Simulation summary

BaLaGaO4(011) surface (space group #19) by r2SCAN meta-GGA -> specific surface energy 1.01 J/m²
LaAu2(121) surface (space group #74) by DFT (PBEsol) -> specific surface energy 0.89 J/m²
Zr4PdGa(201) surface (space group #124) by r2SCAN meta-GGA -> specific surface energy 1.87 J/m²
Na3GaS3(110) surface (space group #14) by r2SCAN meta-GGA -> specific surface energy 0.34 J/m²
Mg16Sn8Ge8SbP31 (space group P1), (1-10) surface by r2SCAN meta-GGA -> specific surface energy 0.78 J/m²
Gd3Zn11(013) surface (space group #71) by r2SCAN meta-GGA -> specific surface energy 1.26 J/m²
CaCu3Mn3RuO12(10-11) surface (space group #148) by r2SCAN meta-GGA -> specific surface energy 1.34 J/m²
Sr2ZnMoO6(010) surface (space group #14) by r2SCAN meta-GGA -> specific surface energy 0.92 J/m²